Computed values

r²SCAN run on tetragonal Mn4SnSe2 (I4/mmm) finished: crystallographic density D_x = 5.09 g/cc, ΔE vs. competing phases = 99 meV per atom, cohesive energy of the solid = 3.49 eV per atom
r2SCAN+U run on monoclinic Ni4Nb2O9 (C2/c) finished: crystallographic density D_x = 5.87 g/cc, ΔE vs. competing phases = 75 meV per atom
r²SCAN run on Ir3PtB4 (P63/mmc) finished: crystallographic density D_x = 16.00 g/cc, ΔE vs. competing phases = 120 meV per atom, cohesive energy of the solid = 6.61 eV per atom, N(E_F) = 0.36 per eV per atom
r2SCAN+U+rVV10 run on triclinic GaV(OH)6 (P1) finished: crystallographic density D_x = 3.65 g/cc, ΔE vs. competing phases = 28 meV per atom
r²SCAN run on trigonal NiPO4 (P3121) finished: crystallographic density D_x = 3.32 g/cc, cohesive energy of the solid = 4.94 eV per atom
r2SCAN+U+rVV10 run on monoclinic K3Fe2Br2Cl7 (C2/m) finished: crystallographic density D_x = 2.93 g/cc, ΔE vs. competing phases = 20 meV per atom
r2SCAN+D4 run on monoclinic GeBr3 (C2/m) finished: crystallographic density D_x = 3.65 g/cc, ΔE vs. competing phases = -5 meV per atom
r2SCAN+U run on monoclinic Be2MnO3 (Cc) finished: crystallographic density D_x = 3.90 g/cc, ΔE vs. competing phases = 112 meV per atom